Calculated properties

LaMgPtAu (R3m); r2SCAN; colour CIELAB (L*): 78; colour CIELAB (a*): 0.00; colour CIELAB (b*): 16; colour CIELAB (C*): 16
VPd₆Cu₅ (Cmmm); r2SCAN; elastic constant (C11): 238 GPa; elastic constant (C12): 108 GPa; elastic constant (C13): 169 GPa; elastic constant (C22): 235 GPa; elastic constant (C23): 166 GPa; elastic constant (C33): 184 GPa
CdZnO2 (I-42d); r2SCAN; energy above hull: 56 meV/atom; cohesive energy: 3.45 eV/atom; density: 6.30 g/cm³
Ba2HgO2Br2 (C2/m); r2SCAN+rVV10 shifted to the HSE06 gap; refractive index at long wavelengths: 1.92; electronic permittivity: 3.67; refractive index at 589 nm: 1.96; birefringence at long wavelengths: 0.064; birefringence at 589 nm: 0.069; Abbe number: 33
Rb₂RhSe₂ (Immm); r2SCAN+rVV10; magnetic moment: 0.00 μB/atom
La₄CoIn₃ (P4/mmm); r2SCAN; absorption of a small sphere in water (400 to 700 nm): 16 μm²/μm³; absorption of a small sphere in water (700 to 1350 nm): 5.1 μm²/μm³
SrLaRh₂N₂ (P-4m2); r2SCAN (remark: metallic, and in good metals electrons carry most of the heat); bulk over shear modulus: 2.45; longitudinal sound speed: 5.13 km/s; transverse sound speed: 2.64 km/s; mean sound speed: 2.95 km/s; Debye temperature: 334 K; minimum lattice thermal conductivity: 0.83 W/(m K)
Cr₅Al (Cmmm); r2SCAN; formation energy: -0.08 eV/atom